First-principles data

Within RPBE on rescaled r²SCAN geometries, (100) cleavage through a layer of substitutional Mo on Cu sites in copper [Fm-3m, cubic] (Mo coverage 3.92 atoms nm⁻² or 1 per 4 primitive 1×1 cells, no net cell charge, cleavage through a 1.79 Å interlayer gap) (remark: not checked against measurements) is found to have a change in the work of rigid separation from the pure host value, per molybdenum atom of 0.68 eV, an ideal cleavage strength (rigid separation, estimated at the opening where the r2SCAN stress peaks) of 20.5 GPa and an estimated change in peak cohesive stress (σ_max − σ_max,pure)/σ_max,pure at the r2SCAN peak-traction opening of 12.5 %.